{"compound": "near-interface Ge vacancy in HfO2/Ge(001)", "system": "in Ge, 3.2 Å from interface 1 (upper Ge(001) face in contact with HfO2), site coordinated by 4 Ge", "method": "HISS", "remark": "one site in one model; one charge is only metastable; includes a wider rearrangement of the stack; not converged with the cell's size; an unsure charge correction; the same calculation in HSE06 missed its lab check", "transition level above valence band of Ge (+1/-1) [eV]": 0.97}
{"compound": "oxygen vacancy near the interface of germanium (001) with Al2O3", "system": "lower Ge(001)/a-Al2O3 interface (interface 2), 6.0 Å into the a-Al2O3, site bonded to 3 Al", "method": "HISS", "remark": "one site in one model; one charge is only metastable; not converged with the cell's size; the same calculation in HSE06 missed its lab check", "transition level above valence band of Ge (+1/0) [eV]": 1.87}
{"compound": "regular Ge-Ge bond with 2 added H atoms near the nitrided GeO2/Ge(001) interface", "system": "1.1 Å from interface 2 on the Ge side", "method": "HSE", "remark": "one site in one model; a metastable level; the passivant doesn't stay bonded at the defect; its depth differs with its charge; this method missed its lab check", "transition level above valence band of Ge (+2/+1) [eV]": 0.63}
{"compound": "Ge3≡Ge• dangling bond near the SiO2/Ge(001) interface", "system": "1.0 Å from interface 2 on the Ge side", "method": "HISS", "remark": "one site in one model; the same calculation in HSE06 failed its lab check on Si and SiC", "transition level above valence band of Ge (0/-1) [eV]": 0.20}